{"formula": "TiSO5", "sg": "Pnma", "xc": "r2SCAN meta-GGA", "calculated min. direct gap [eV]": 2.595}
{"formula": "indium aluminum gallium sulfide InAl2GaS6", "sg": "R3", "case": "+3.6% biaxial strain in the (11-20) plane", "xc": "HSE06@PBE", "calculated min. direct gap [eV]": 2.363}